At the HSE06 level, F substituting for O next to Sn substituting for Si in α-quartz silica (charge 0, spin 1/2, about C1 symmetry, nucleus: O with 1 Si at 1.61 Å and 1 Sn at 1.96 Å, 1.96 Å from the atom with the most spin) shows a ¹⁷O A-tensor eigenvalue of smallest magnitude of -30.4 MHz, a ¹⁷O HFC principal value Aii (second largest in magnitude) of -30.7 MHz, a ¹⁷O A-tensor eigenvalue of largest magnitude of -89.7 MHz and a core contribution to the ¹⁷O Fermi contact term of 15.6 MHz. According to HSE06, interstitial Ru in monoclinic HfO2 in P21/c (charge +2, spin 1, about Ci symmetry, nucleus: O with 4 Hf at 2.18 to 2.29 Å, 2.64 Å from the atom with the most spin, mean of 2 alike) (remark: the ground state is unsure) has a ¹⁷O A-tensor eigenvalue of smallest magnitude of -16.4 MHz, a ¹⁷O HFC principal value Aii (second largest in magnitude) of -16.6 MHz, a ¹⁷O A-tensor eigenvalue of largest magnitude of -31.6 MHz and a core contribution to the ¹⁷O Fermi contact term of 3.82 MHz. At the HSE06 level, N on O's site in theta-Al2O3 in C2/m (charge +2, spin 1/2, on the O site with 3 Al at a mean 1.83 Å, about C1 symmetry, nucleus: O with 1 N at 1.38 Å and 2 Al at 1.85 to 2.24 Å, 1.38 Å from the atom with the most spin) shows a ¹⁷O A-tensor eigenvalue of smallest magnitude of 12.1 MHz, a ¹⁷O HFC principal value Aii (second largest in magnitude) of 14.4 MHz, a ¹⁷O A-tensor eigenvalue of largest magnitude of -95.3 MHz and a core contribution to the ¹⁷O Fermi contact term of 28.4 MHz. According to HSE06, Al on Ga's site next to interstitial O in InGaZnO4 in P2/m (Ga and Zn ordered in rows, charge +1, spin 1/2, about Cs symmetry, nucleus: O with 1 O at 1.31 Å and 2 In at 2.27 Å, part of the defect, 1.31 Å from the atom with the most spin) has a ¹⁷O A-tensor eigenvalue of smallest magnitude of 41.0 MHz, a ¹⁷O HFC principal value Aii (second largest in magnitude) of 44.4 MHz, a ¹⁷O A-tensor eigenvalue of largest magnitude of -189 MHz and a core contribution to the ¹⁷O Fermi contact term of 62.8 MHz. At the HSE06 level, Cu substituting for Ti in anatase titanium dioxide (charge +1, spin 2, about Cs symmetry, nucleus: O with 2 Ti at 1.92 Å and 1 Cu at 1.96 Å, 1.96 Å from the atom with the most spin) (remark: a lower, rearranged state exists) shows a ¹⁷O A-tensor eigenvalue of smallest magnitude of -3.76 MHz, a ¹⁷O HFC principal value Aii (second largest in magnitude) of -4.31 MHz, a ¹⁷O A-tensor eigenvalue of largest magnitude of -33.2 MHz and a core contribution to the ¹⁷O Fermi contact term of 8.12 MHz. According to HSE06, a Hf-site vacancy next to an O-site vacancy in ordered Hf0.5Zr0.5O2 in Pc, #7 (polar orthorhombic phase, Hf and Zr in alternate (001) planes, charge -1, spin 1/2, on the O site with 2 Hf and 1 Zr at a mean 2.11 Å, about C1 symmetry, nucleus: O with 2 Hf at 2.06 to 2.13 Å, 1 O at 2.22 Å and 1 Zr at 2.23 Å, 2.22 Å from the atom with the most spin) (remark: this charge is never the stable one) has a ¹⁷O A-tensor eigenvalue of smallest magnitude of -8.39 MHz, a ¹⁷O HFC principal value Aii (second largest in magnitude) of -8.82 MHz, a ¹⁷O A-tensor eigenvalue of largest magnitude of -153 MHz and a core contribution to the ¹⁷O Fermi contact term of 41.1 MHz.